- Li2FeO3 in No. 15, double counting: following, kelvin: 600: PBEsol+DMFT at 600 K magnetic-ion contribution to the states at the poorer edge of that gap 0.0 %
- Al4SiC4 in P63mc: DFT-r2SCAN crystallographic density D_x 3.03 g/cc, energy above the lowest-energy combination of other phases 51 meV atom⁻¹, cohesive energy 5.69 eV atom⁻¹; vs experiment: density 3.03 g/cm³ (hexagonal)